DFT results

PBE0-D3(BJ) run on gaseous TeMe(vinyl) finished: molecular dipole moment = 0.97 D, HOMO energy level = -5.76 eV, calculated frontier orbital energy gap = 5.10 eV, E_ZPVE = 206.5 kJ/mol, standard molar entropy at 298 K = 332 J/(mol K), harmonic wavenumber of the strongest infrared band = 1649 cm⁻¹